We ran HSE06 hybrid DFT on interstitial F in wurtzite GaN (P63mc) (charge 0, spin 1/2, about Cs symmetry, nucleus: Ga with 4 N at 1.93 to 1.95 Å, 4.1 Å from the atom with the most spin, mean of 2 alike) (remark: this charge is never the stable one; the isotropic part lacks core polarization) and found that its smallest-magnitude principal value of the ⁶⁹Ga hyperfine tensor is 0.19 MHz, its middle principal value of A(⁶⁹Ga) by magnitude is -4.71 MHz and its largest-magnitude principal value of the ⁶⁹Ga hyperfine tensor is -5.15 MHz.